With linear response in PBEsol, we obtain for CaPdBN (P4/nmm) an electron-phonon coupling constant λ of 0.35.

Calculations on TiSb2 (I4/mcm) with linear response in PBEsol yield an electron-phonon coupling constant λ of 0.10.